1. Li3VS4 (P-43m): r2SCAN+rVV10 magnetization M 0.00 μ_B/atom
2. manganese pyroantimonate (Mn2Sb2O7) (P31), (10-10)-oriented surface: r2SCAN+U (remark: perhaps lowered by a distortion) surface formation energy 1.20 J/m²
3. pentaniobium trisilicide (Nb5Si3) (I4/mcm): r2SCAN meta-GGA heat of formation -0.74 eV/atom; vs measured: formation enthalpy = -451.9 kJ/mol, or -0.5855 eV/atom (tetragonal, 298 K)
4. NbMoSi (Fmmm), spin-orbit: if heavy: r2SCAN with the coupling to phonons r2SCAN electronic specific heat coefficient γ, including any spin-orbit correction 9.92 mJ/(mol K²)
5. Nb5N6 (P63/mcm): DFT (PBEsol) magnetization M 0.00 μ_B/atom
6. NdTh4As5 (I4/m): r2SCAN+rVV10 heat of formation -1.66 eV/atom
7. AgCuB2Se4 (P2221): r2SCAN meta-GGA volume 18.0 Å³ per atom
8. NaAsTe2 (I41md), (110) surface: r2SCAN meta-GGA surface formation energy 0.19 J/m²
9. YInO3 (P63cm): an optimally tuned hybrid (PBE-based, with a spin-orbit correction) calculated direct–fundamental bandgap difference (optimally tuned hybrid functional) 0.28 eV
10. SrMgMo4O14 (P-1): r2SCAN meta-GGA magnetization M 0.00 μ_B/atom
11. V11ReSi4 (P-4m2): r2SCAN meta-GGA magnetization M 0.00 μ_B/atom
12. Rb7Th2Se8 (P-1): r2SCAN+rVV10 calculated bandgap 1.36 eV